Calculated properties

bare Pt(111) surface, surface Pt atom (bonded to 9 Pt; level with the surface's top heavy atom; one of 16 alike) | r²SCAN ΔSCF on r²SCAN+rVV10 geometries | Fermi-referenced Pt 4f7/2 XPS binding energy calibrated to a single measured peak: 70.72 eV | ΔBE(Pt 4f7/2) vs. the substrate peak: -0.34 eV | Pt 4f7/2 CLS in the initial-state approximation, relative to the substrate peak: -0.45 eV | final-state relaxation term in BE(Pt 4f7/2) − BE(substrate Pt 4f7/2): 0.11 eV